Simulation summary

Compound, Functional, Remark, Result
P63/mmc Sr(0001) on Pm-3m YbIn(110), r2SCAN+rVV10, -, work per unit area to separate the interface into two free surfaces 1.28 J m-2; d_min (film–substrate) 3.43 angstrom; junction contact potential -0.87 eV
IrSi (101) [Pnma] on Cs2S3 (110) [Cmc21], r2SCAN+rVV10 with HSE06 band edges, this method failed a lab check: a barrier's change between two metals on one substrate, electron Schottky barrier 1.62 eV; hole Schottky barrier 0.79 eV
La2O2Se (0001) [P-3m1]/As2Te3 (001) [C2/m] interface, r2SCAN+rVV10 with HSE06 band edges, -, Ev(La2O2Se) - Ev(As2Te3) -0.26 eV; Ec(La2O2Se) - Ec(As2Te3) 2.33 eV
I-42d ZnSnAs2(110) on Fm-3m KI(110), r2SCAN+rVV10 with HSE06 band edges, -, Ev(ZnSnAs2) - Ev(KI) 2.09 eV; Ec(ZnSnAs2) - Ec(KI) -1.98 eV